{"formula": "TiN(111) covered by a complete O layer continuing the N sublattice, with H on one third of the O atoms", "case": "reaction O-H* + Mo(C6H6)2 → O-Mo(C6H6)(C6H6·H)*, 0.93 nm² supercell", "xc": "r2SCAN+rVV10", "remark": "this method missed its lab check on barriers; a lower path may exist; the path was followed in a higher electronic state", "activation barrier (from the adsorbed state) [eV]": 1.96}
{"formula": "monoclinic HfO2(001) after amination to coverages of 3.8 nm⁻² bridging NH2 and 3.8 nm⁻² bridging OH", "case": "reaction O-H* + HfCl4 → O-HfCl3* + HCl, 1.06 nm² supercell", "xc": "optB88-vdW//r2SCAN+rVV10", "remark": "r2SCAN+rVV10 missed its lab check on barriers; the slab has a lower form", "activation barrier (from the adsorbed state) [eV]": 1.11, "transition-state energy (relative to the separated reactants) [eV]": -1.04}